Calculated properties

[GAM] Ti3Co3NiPtAl2 (Cm) (remark: doubtful: it includes the strain energy of another functional's geometry): energy of mixing from Ti3Co3Pt2Al2 and Ti3Co3Ni2Al2 in the C2/m structure = -0.148 meV/atom